Computed values

formula; symmetry; functional; ωp [eV]; r.m.s. Fermi speed [×10⁵ m/s]; ρ0λ product [×10⁻¹⁶ Ω m²]; min. plasma freq. [eV]; ħω_p (max) [eV]; ρλ product along the best axis [×10⁻¹⁶ Ω m²]
Ag3Mg; I4/mmm; r²SCAN; 8.82; 13.9; 8.90; 8.63; 9.19; 8.17